DFT results

* ZnSnN2 in F-43m: PET-OMat-S+D3(BJ) (machine-learned potential) volume 13.7 Å³/atom